We ran r2SCAN on LiMgSb (space group P63mc) and found that its enthalpy of formation is -0.63 eV per atom. We ran SOGGA on PbCd5Te2S4 (space group P1) and found that its enthalpy of formation is -0.43 eV per atom. We ran BEEF-vdW on NbV3Pd8 (space group C2/m) and found that its enthalpy of formation is -0.26 eV per atom. We ran r2SCAN on LaAgSn (space group F-43m) and found that its enthalpy of formation is -0.67 eV per atom. We ran PET-MAD-S 1.6 (machine-learned potential) on BaLa2Pt3Sn3 (space group R32) and found that its enthalpy of formation is -0.99 eV per atom. We ran RPA@r2SCAN on CaIrRuSn2 (space group I-4m2) and found that its enthalpy of formation is -0.32 eV per atom. When SrAu2GeS2Se2 (space group C2) is calculated with PBEsol, the enthalpy of formation is -0.65 eV per atom. When Li2CdSiSe3Te (space group Cm) is calculated with r2SCAN+D3(BJ) (remark: doubtful: it includes the strain energy of another functional's geometry), the enthalpy of formation is -0.86 eV per atom. When MgAl2Se3S (space group Cm) is calculated with LDA, the enthalpy of formation is -1.03 eV per atom. We ran BEEF-vdW on Y6InBiC2 (space group Fm-3m) and found that its enthalpy of formation is -0.60 eV per atom. When TiTaZn4 (space group P4/mmm) is calculated with HSE06, the enthalpy of formation is -0.11 eV per atom. We ran HSE06 on Co2NbSi3 (space group P-4m2) and found that its enthalpy of formation is -0.32 eV per atom. When CrCu3 (space group Pm-3m) is calculated with HSE06, the enthalpy of formation is 0.08 eV per atom. When ScY2AlN4 (space group P2/m) is calculated with AM05 (remark: doubtful: it includes the strain energy of another functional's geometry), the enthalpy of formation is -1.72 eV per atom. We ran SevenNet-l3i5 (machine-learned potential) on Sr3AlO (space group Pm-3m) and found that its enthalpy of formation is -1.17 eV per atom. We ran MACE-MPA-0+D3(BJ) (machine-learned potential) on RbIrS2 (space group R-3m) and found that its enthalpy of formation is -0.76 eV per atom. When GaAsO4 (gallium arsenate) (space group I41/amd) is calculated with r2SCAN+D3(BJ), the enthalpy of formation is -1.50 eV per atom. Experiment gives GaAsO4 (P3121) a formation enthalpy of -240.6 kcal/mol (298 K). When Be2Zn2Se3S (space group Cm) is calculated with PBEsol, the enthalpy of formation is -0.76 eV per atom. We ran LDA on BeCd2Hg2Te5 (space group P1) (remark: doubtful: it includes the strain energy of another functional's geometry) and found that its enthalpy of formation is -0.25 eV per atom. We ran LDA on Ag2CdSnSe2S2 (space group Pm) and found that its enthalpy of formation is -0.28 eV per atom. When HfNiAg (space group I4mm) is calculated with AM05, the enthalpy of formation is -0.27 eV per atom. We ran r2SCAN on ordered Ba0.25Ca0.75AgSn (space group C2) and found that its enthalpy of formation is -0.55 eV per atom. We ran r2SCAN on Ga7P3As2Sb2 (space group R3m) and found that its enthalpy of formation is -0.36 eV per atom. We ran HSE06 on Ag5Cu (space group P4/mmm) (remark: doubtful: it includes the strain energy of another functional's geometry) and found that its enthalpy of formation is 0.03 eV per atom.